Simulation summary

| crystal | case | functional | remark | electric quadrupole coupling constant C_Q of the O-17 nucleus [MHz] | asymmetry parameter η of the electric field gradient tensor |
|---|---|---|---|---|---|
| InGaZnO4 (amorphous, low density, 5.53 g/cm³) | O atom (bonded to 1 In and 2 Ga; 2.78 Å from the defect) at an O vacancy (charge 0; the missing O was bonded to 1 In, 2 Ga and 1 Zn; nearest metals Ga at 1.7 Å, Zn at 1.8 Å, In at 2.4 Å, Ga at 2.5 Å and Ga at 3.4 Å) | DFT (r2SCAN) | such values missed their lab check; a learned potential made the glass | 5.78 | 0.27 |